Calculated properties

Q: What does LAK on r2SCAN+rVV10 geometries give for Nb-doped 2H-WS2 (P63/mmc) with 4.17% of W sites substituted (7.7×10²⁰ cm⁻³) (non-SOC calculation, bulk layered phase, ordered array of charge-neutral dopants, undoped lattice constants from r2SCAN+rVV10) (remark: not checked against measurements)?
A: The VBM shift upon doping, with host-core alignment is 0.087 eV, the valence-band-edge spectral weight after doping is 97 %, the projection of the VBM state onto Nb is 3.8 %, the shift of the conduction band minimum on doping, referenced to the host atomic cores is 0.035 eV, the CBM spectral weight is 97 % and the niobium character of the conduction band edge is 1.0 %.

Q: What does ωB97M-V//r2SCAN+rVV10 give for the reaction N-SiH(NMe2)2* + NH3 → N-SiH(NH2)(NMe2)* + HNMe2 (co-reactant's ligand exchange; following N-H* + SiH(NMe2)3 → N-SiH(NMe2)2* + HNMe2; the grafted Si is bonded to one NH of the surface) on beta-Si3N4 (0001) surface, 6.0 NH2/nm² + 6.0 NH/nm² (1.50 nm² surface cell) (remark: not checked against measurements)?
A: The adsorption energy before reaction (negative if bound) is -0.38 eV, the energy change on going from the separated reactants to the separated products is 0.18 eV, the energy change from the separated reactants to the separated products, at the energetically preferred site found is 0.11 eV, the reaction energy from separated reactants to adsorbed products, before desorption is -0.18 eV and the energy of desorption of the gaseous product is 0.37 eV.